DFT results

| compound | symmetry | theory | lowest q = 0 optical phonon frequency ν$_{opt}$ (minus sign if imaginary) [cm⁻¹] |
|---|---|---|---|
| VZrSi$_2$ | No. 47 | PET-OMAD-S (machine-learned potential) | -74.03 |
| SnInLa$_4$Si$_4$ | No. 83 | SevenNet-0 (machine-learned potential) | 48.97 |